Simulation summary

Compound  Symmetry  System  Functional  Remark  Result
WCl5 adsorbed on bare α-Al2O3(0001)  -  coverage 0.73 per nm², intact  HSE06-D3//r2SCAN+rVV10  not checked against measurements; at best metastable, as a reacted form is lower in r2SCAN+rVV10; a bond of the surface opens  adsorption energy (negative if bound) -3.29 eV
one Kr atom on free-standing monolayer h-BN with a triangular nine-atom hole (six B and three N) whose 9 rim atoms each carry one H  -  activated complex for permeation  HSE06-D3(BJ) on r2SCAN+rVV10 geometries  -  calculated gap between the filled and empty levels at Γ (in a periodic sheet of 96 atoms) 5.42 eV
Ru(acac)(CO) adsorbed on Ru(0001)  -  acac: acetylacetonate  rev-vdW-DF2  this method missed its lab check  formation energy (against Ru(s), CH4(g), H2O(g) and H2(g)) 5.67 eV
the reaction CHNH* → HCN* + H* on Si-terminated Mo3Si(110)  -  -  RPBE//rev-vdW-DF2  not checked against measurements  reaction energy (each species adsorbed separately) 0.53 eV
aqueous [Ga(SO3)(H2O)5]⁺  -  octahedral, singlet, ligand bound by 1 O; ligand, in any protonation state: sulfite  ωB97M-V/SMD//B3LYP-D4 with no outer waters  -  intrinsic atomic orbital charge on Ga 1.32 e; intrinsic atomic orbital charge on the SO3 ligand -1.28 e; mean intrinsic atomic orbital charge per water ligand 0.19 e; intrinsic atomic orbital charge on the most positive H 0.452 e
a-Si3N4 with 4.3 NH2/nm² and 4.3 NH/nm²  -  reaction [C5H7O2]* + MoOF4 → F* + [C5H7O2]MoOF3 at a full inhibitor layer of acetylacetone (enol) (bound by Hacac + NH2* → C5H7O2* + NH3; 3.4 per nm²), less one molecule per cell,, 1.16 nm² supercell  rev-vdW-DF2//r2SCAN+rVV10  not checked against measurements; an unconfirmed saddle; its edge-sharing tetrahedra may be unusually reactive; one patch of a glass that a learned potential made; the slab has a lower form  transition-state energy (relative to the separated reactants) 1.25 eV; activation barrier (from the adsorbed state) 2.32 eV
3-layer stack of H-MoTe2 in AbA BcB AbA stacking  -  site order bottom to top, uppercase = anion, E_ext = D/ε0 along +z (up), fixed ions, ΔV = V_vac(top) − V_vac(bottom), bare E_ext drop excluded  LDA  not checked against measurements  electrostatic potential step at 2 V/nm 3798.0 mV
the reaction Rh(CH2CHCCH2)(Cp)* → Rh(Cp)* + CH2CHCCH2* on Rh(211)  -  -  r2SCAN+rVV10//rev-vdW-DF2  the same calculation in rev-vdW-DF2 missed its lab check; the slab's lower magnetic state isn't used  activation barrier from the adsorbed reactant 0.07 eV
rock-salt Al0.83Sc0.17N doped with 8.33 at.% In (cation basis)  -  zero stress, one Al36Sc8In4N48 special quasirandom structure (SQS)  HSE06 on r2SCAN+rVV10 geometries  not checked against measurements  highest filled level relative to the wurtzite phase's (aligned at the anions) 0.86 eV; lowest empty level relative to the wurtzite phase's (aligned at the anions) -0.08 eV
Σ9 (114)[1-10] symmetric tilt grain boundary in bcc Mo  -  pulled perpendicular to the grain boundary at fixed cross-section and 0 K, 36-site bicrystal cell, 4.5 Å across at minimum, grains 14 Å thick, energy cutoff of 520 eV  GGA-PBEsol  not checked against measurements; usually a few % past an instability  ideal tensile strength (the highest normal stress) 29.6 GPa
Ru interstitial in hydrogenated amorphous silicon nitride (a-SiN:H, 20 at.% H)  -  q = +4, average of the lowest-energy sites of the cells  r²SCAN  the glass is a bond-switching model; charge or spin leaves the guest in some cells; an electronic state is unsure  Bader charge of Ru 0.97 e; net spin moment 0 μB
model Mo native-oxide surface (amorphous MoO3, 4.1 OH sites/nm²) with respect to amorphous SiO2 (4.1 OH sites/nm²)  -  initial uptake of (cyclopentadienyl)trimethoxohafnium with no inhibitor, P_prec = 10 Pa  transition-state theory on r2SCAN+rVV10 (no better than guessing on published processes)  this method missed its lab check on sticking probabilities; first steps on ideal surfaces, not a film's selectivity; one patch of a glass that a learned potential made; the slab has a lower form; this approach missed its lab check on selectivity; uptake on oxidised Mo is rough  log10 of the uptake rate on oxidised Mo over that on SiO2 (150 °C) 0.0; log10 of the uptake rate on oxidised Mo over that on SiO2 (250 °C) 0.0; log10 of the uptake rate on oxidised Mo over that on SiO2 (350 °C) 0.1
amorphous In-Ga-Zn oxide (In:Ga:Zn = 3:1:2)  -  O atom (bonded to 1 In, 2 Ga and 1 Zn; 3.41 Å from the defect) at interstitial H (charge +1; as a hydroxyl; nearest metals Zn at 2.5 Å, Ga at 2.5 Å, In at 2.6 Å, In at 2.8 Å and In at 2.9 Å)  r²SCAN  such values missed their lab check; a learned potential made the glass; the sign means little, as η is near 1  quadrupole coupling C_Q of ¹⁷O -2.70 MHz; field-gradient asymmetry η 0.93
amorphous SiO2 with 4.1 Si-CH3 per nm²  -  C atom (in a molecule with no bond to the surface; bonded to 2 H, C and P) of intact adsorbed BuPO3H2, coverage 0.69 per nm²  PBEsol ΔSCF on r2SCAN+rVV10 geometries  its lab check passed, but had no case like this; one small patch, and a learned potential made the glass  core-level C 1s binding energy (from the vacuum level of the adsorbate-free surface, calibrated to one measured line) 289.78 eV
SiH2OC(CF3)(CHC(CF3)(O)) on Cu(111)  -  -  rev-vdW-DF2  some starts fell apart, so it may be short-lived  net Bader charge on the adsorbate -0.29 e; work function change on adsorption (one adsorbate per 1.41 nm²) -0.18 eV; highest harmonic wavenumber of the adsorbate 3133 cm-1
amorphous phase of Si2N2O  -  reaction Si-O + HCl → Si-Cl + H-O of one molecule with one Si-O bond, one typical bond, r = 1.64 Å, θ(Si–O–Si) = 126°, nearest neighbors of attacked Si: 1 O and 3 N, of leaving O: 2 Si  transition-state theory on r2SCAN+rVV10  not checked against measurements; a learned potential made the glass; rough, as the saddle's unstable mode wasn't resolved; no tunnelling or back reaction  log10 of the prefactor in s⁻¹ (including the zero-point term, 25 °C) 11.2; log10 of the rate constant in s⁻¹ (once the molecule is beside the bond, 400 °C) -10.5; log10 of the rate per bond in s⁻¹ (in equilibrium with the gas at 1 bar, 400 °C) -18.0; log10 of the prefactor in s⁻¹ (including the zero-point term, 400 °C) 12.0; log10 of the rate constant in s⁻¹ (once the molecule is beside the bond, 900 °C) -0.7; log10 of the rate per bond in s⁻¹ (in equilibrium with the gas at 1 bar, 900 °C) -8.1
InGaZnO4 (amorphous)  -  In atom (neighbours O at 2.07, 2.14, 2.20, 2.24, 2.40 and 2.51 Å; H at 2.13 Å; nearest metal In at 3.21 Å; 2.13 Å from the defect) at interstitial H (charge 0; as H on metal; nearest metals Zn at 1.7 Å, In at 2.1 Å, In at 2.7 Å, In at 3.1 Å and Ga at 3.3 Å)  LAK on r2SCAN geometries  a learned potential made the glass; the structure isn't a minimum in HSE06; the isotropic part lacks core polarization; this form is never the stable one in HSE06  isotropic ¹¹⁵In hyperfine coupling -156 MHz; principal ¹¹⁵In hyperfine value (smallest in size) -133 MHz; principal ¹¹⁵In hyperfine value (middle in size) -165 MHz; principal ¹¹⁵In hyperfine value (largest in size) -170 MHz
free-standing (010) slab of polar orthorhombic (Pca21) HfO2 with 2 cation layers  -  polar c axis, 2 O replaced with F (2 F per O) on each face of a 26 Å² surface cell  PBEsol on r2SCAN+rVV10 geometries  not checked against measurements  energy of the crystal that it was cut from relative to the bulk monoclinic (P21/c) phase 60.0 meV per cation
the reaction NH3* → NH2* + H* on Al/Ni-terminated NiAl(110)  -  -  harmonic transition-state theory on rev-vdW-DF2  this method missed its lab check on barriers  log10 of the forward rate constant in s⁻¹ (200 °C) 2.3; log10 of the forward rate constant in s⁻¹ (300 °C) 4.0; log10 of the forward rate constant in s⁻¹ (400 °C) 5.2; log10 of the backward rate constant in s⁻¹ (300 °C, per site at unit coverages) 5.0; log10 of the reaction probability per collision from the gas (300 °C) -4.1
wet chemical oxidation of the In-N bond in InN (cluster model In(OH)2(H2O)-NH2) by aqueous Br2  -  3 additional explicit water molecules, 1 M etchant, stepwise oxidation  ωB97M-V/SMD//B3LYP-D4  this method missed its lab check; rough, as its top isn't a saddle; the metal has fewer neighbors than in many solids, so may react far more easily than its film; the metal may hold too few waters; ωB97M-V's barriers on metals are below measured ones  Gibbs energy barrier at 25 °C (largest rise from the reactants or any minimum reached first) 65.7 kJ/mol; log10 of the Eyring rate per bond in s⁻¹ (25 °C, 1 mol/L of etchant) 1.3
wurtzite gallium nitride  -  Na_{i} migration, path: the lowest for long-range travel along one line, charge +1  HSE  not checked against measurements  lowest principal value of the saddle's elastic dipole less the ground state's orientation average (positive if it expands the crystal) -2.1 eV; middle principal value of the saddle's elastic dipole less the ground state's orientation average (positive if it expands the crystal) 9.8 eV; highest principal value of the saddle's elastic dipole less the ground state's orientation average (positive if it expands the crystal) 9.8 eV
hafnium silicate (HfSiO4)  I4_1/amd  V_{O} defect, charge 0, atom: Hf with 7 O at 2.10 to 2.25 Å, 2.1 Å from the defect  r2SCAN ΔSCF  such values missed their lab check, which had only other elements; the frozen core may make Hf's shifts 10 to 20% too large  core-level Hf 4f binding-energy shift (relative to the perfect crystal) -0.08 eV; initial-state part of the Hf 4f shift (relative to the perfect crystal) 0.19 eV; final-state (screening) part of the Hf 4f shift (relative to the perfect crystal) -0.27 eV
pristine (-111) facet of m-ZrO2  -  Cl atom (in Cl3Hf; bonded to Hf, and to Zr of the surface; Cl-Hf 2.52 Å, Cl-surface Zr 2.73 Å) of the adsorbed product of the step HfCl4 → HfCl3* + Cl*, areal coverage of 0.75 per square nanometer  r2SCAN on r2SCAN+rVV10 geometries  the product may have lower forms  Bader charge of Cl (ground state) -0.68 e; Bader charge of Cl (with the core hole, counting its charge) 0.04 e; adsorbate's gain of Bader electrons with the core hole (which overstates the charge transfer) 0.24
splitting of chemisorbed SiCl3I into adsorbed SiCl3 and an iodine adatom on Si-terminated NbSi2(10-12)  -  -  r2SCAN+rVV10//rev-vdW-DF2  the same calculation in rev-vdW-DF2 missed its lab check  activation barrier from the adsorbed reactant 0.31 eV; energy of the transition state relative to the gas-phase reactant -0.25 eV
amorphous In-Ga-Zn-O (In:Ga:Zn = 2:1:3)  -  O atom (bonded to 1 In, 2 Ga and 1 Zn at 1.96 to 2.28 Å), defect-free, melt-quenched sample 1  LAK on r2SCAN geometries  such values missed their lab check; a learned potential made the glass  quadrupole coupling C_Q of ¹⁷O 1.95 MHz
gas-phase dissociation YH(vinyl)2 → Y(vinyl)2 + H  -  -  B2GP-PLYP-D3(BJ)//ωB97X-D3(BJ)  not checked against measurements  bond dissociation energy at 0 K 3.02 eV
host O atom near the interface of a-Al2O3 on a-In3GaZn2O8  -  5.2 Å into the amorphous Al2O3 from interface 1, total charge +1, reaction: O-H → H on another O, sought towards the channel's middle  HSE  one path at one site in one model; not checked against measurements  forward barrier 0.49 eV; reverse barrier 0.70 eV; reaction energy (final less initial state) -0.21 eV
dissociative ionization of gaseous Mo(CO)4(PF3) by electron impact to give Mo(CO)3(PF3) + CO⁺ + 2 e⁻  -  -  ωB97M-V//ωB97X-D3(BJ)  not checked against measurements  thermochemical threshold energy at 0 K 15.76 eV
bare TiN(100)  -  ordered monolayer of the phosphonic acid C12H27O3P (R-PO(OH)2 → RPO3H* + ½ H2, R = dodecyl), 3.74 molecules per nm², 1 per cell  optB88-vdW on rev-vdW-DF2 geometries  not checked against measurements  reaction energy per molecule (from the uncoated surface and the gas, negative if favourable) -4.53 eV
diamond cubic silicon  Fd-3m  Ga_{Si}-Fe_{i} associate, charge +1, spin 2, about Cs symmetry, nucleus: Si with 3 Si at 2.35 to 2.37 Å, 1 Ga at 2.44 Å and 1 Fe at 2.81 Å, 2.81 Å from the atom with the most spin  HSE  -  net spin on the atom (in its Voronoi cell) 0.024 electrons; net s spin on the atom (in its PAW sphere) 0.004 electrons; net p spin on the atom (in its PAW sphere) 0.009 electrons; net d spin on the atom (in its PAW sphere) 0.001 electrons
tetragonal SrTiO3  I4/mcm  vacancy of O next to a vacancy of Sr, charge +1, spin 1/2, on the O site with 4 Sr and 2 Ti at a mean 2.49 Å, about C1 symmetry, nucleus: Sr with 11 O at 2.58 to 2.82 Å, 2.58 Å from the atom with the most spin  HSE  this charge is never the stable one; some of the distortion may be the host's own; the isotropic part lacks core polarization  isotropic ⁸⁷Sr hyperfine coupling a 6.28 MHz; axial ⁸⁷Sr hyperfine coupling b (A∥ = a + 2b) -0.46 MHz
zinc-blende GeSi  -  Gd on Ge's site  HSE  not converged with the cell's size; a charge may not be stable; not checked against measurements; 4f levels left out  transition level above valence band (+1/0) 0.25 eV; transition level below conduction band (+1/0) 0.84 eV; transition level above valence band (0/-1) 0.31 eV; transition level below conduction band (0/-1) 0.78 eV